Computed values

PBEsol gives the (101̄0) surface plane of Sc-Ni-Ga compound ScNi₃Ga₂ in P6₃/mmc (7.0 Å thick) a surface energy of 2.09 J m⁻². rev-vdW-DF2 predicts that the (101̄0) surface plane of Mg-Sn compound MgSn₅ in P6̄2m (14.8 Å thick) (remark: doubtful: it includes the strain energy of another functional's geometry) has a surface energy of 0.37 J m⁻².